- La5IrAu2 (Pbam): r2SCAN+rVV10 mass per unit volume 9.02 g/cm^3, E_compound − E_competing phases 21 meV atom⁻¹, energy of cohesion 5.24 eV/atom, electronic DOS g(E_F) 1.03 per eV per atom
- Bi3InS6 (R3m): r2SCAN+rVV10 mass per unit volume 6.16 g/cm^3, E_compound − E_competing phases 42 meV atom⁻¹, energy of cohesion 3.37 eV/atom